Compound	System	Functional	Remark	Bond dissociation energy at 0 K [eV]
the gas-phase dissociation TiCl3(NHMe) → TiCl2(NHMe) + Cl	-	B2GP-PLYP-D3(BJ)//ωB97X-D3(BJ)	not checked against measurements	4.26
gas-phase dissociation ZrF3(NMe2) → ZrF3 + NMe2	-	ωB97M-V//ωB97X-D3(BJ)	not checked against measurements	3.84
Ga(OH)$_2$ + H channel of gas-phase GaH(OH)$_2$ dissociation	-	ωB97M-V//ωB97X-D3(BJ)	not checked against measurements	3.37
gas-phase dissociation InCl2(NHtBu) → InCl2 + NHtBu	-	PBE0-D3(BJ)//ωB97X-D3(BJ)	not checked against measurements	2.58
the gas-phase dissociation P(NMe2)3 → P(NMe2)2 + NMe2	-	PBE0-D3(BJ)//ωB97X-D3(BJ)	not checked against measurements	2.78
the gas-phase dissociation VO(OH) → VO + OH	-	B2GP-PLYP-D3(BJ)//ωB97X-D3(BJ)	not checked against measurements	4.46
the gas-phase dissociation FeCp(CO) → Fe(CO) + Cp	-	ωB97M-V//ωB97X-D3(BJ)	not checked against measurements; a ground state's spin is unsure	4.12
the gas-phase dissociation OsCl4 → OsCl3 + Cl	-	B2GP-PLYP-D3(BJ)//ωB97X-D3(BJ)	not checked against measurements; a ground state's spin is unsure	2.79
LaI$_2$(OH) → LaI$_2$ + OH (gas phase)	-	ωB97M-V//ωB97X-D3(BJ)	not checked against measurements	5.66
Cu(N$_2$) + Cl channel of gas-phase CuCl(N$_2$) dissociation	-	CCSD(T)//ωB97X-D3(BJ)	not checked against measurements; a ligand is only loosely held, with no true bond	4.94
gas-phase dissociation YHEt2 → YHEt + C2H5	-	PBE0-D3(BJ)//ωB97X-D3(BJ)	not checked against measurements	2.71
FSO$_3$H → SO$_2$F + OH (gas phase)	parent molecule: fluorosulfonic acid	ωB97M-V//ωB97X-D3(BJ)	not checked against measurements	3.91
InHBr + H channel of gas-phase InH$_2$Br dissociation	-	ωB97M-V//ωB97X-D3(BJ)	not checked against measurements	2.94
the gas-phase dissociation ZrCpF2 → ZrF2 + Cp	-	B2GP-PLYP-D3(BJ)//ωB97X-D3(BJ)	not checked against measurements; a ground state's spin is unsure	4.80
gas-phase dissociation SnH3Ph → SnH2Ph + H	-	CCSD(T)//ωB97X-D3(BJ)	not checked against measurements	3.19
gas-phase dissociation Ga(OEt)3 → Ga(OEt)2 + OEt	-	B2GP-PLYP-D3(BJ)//ωB97X-D3(BJ)	not checked against measurements; a structure keeps a stray imaginary mode	3.82
the gas-phase dissociation Ni(CO)3(NMe3) → Ni(CO)2(NMe3) + CO	-	ωB97M-V//ωB97X-D3(BJ)	not checked against measurements	0.98
gas-phase dissociation hfac → CF3C(O)CHCO + CF3	parent molecule: the neutral radical of the hexafluoroacetylacetonato ligand	B2GP-PLYP-D3(BJ)//ωB97X-D3(BJ)	not checked against measurements	0.72
the gas-phase dissociation BCl3(NHMe2) → BCl3 + HNMe2	-	CCSD(T)//ωB97X-D3(BJ)	not checked against measurements	1.44
gas-phase dissociation Sn(nBu)Cl2 → SnCl2 + nBu	-	ωB97M-V//ωB97X-D3(BJ)	not checked against measurements	0.91
gas-phase dissociation WF5(NEtMe) → WF5 + NEtMe	-	PBE0-D3(BJ)//ωB97X-D3(BJ)	not checked against measurements	3.03
the gas-phase dissociation SiFBrI → SiFI + Br	-	B2GP-PLYP-D3(BJ)//ωB97X-D3(BJ)	not checked against measurements	2.18
gas-phase dissociation Mo(CO)5(CNMe) → Mo(CO)5 + CNMe	CNMe: methyl isocyanide	PBE0-D3(BJ)//ωB97X-D3(BJ)	not checked against measurements	1.93
gas-phase dissociation SiMe(OMe)2 → Si(OMe)2 + CH3	-	CCSD(T)//ωB97X-D3(BJ)	not checked against measurements	1.65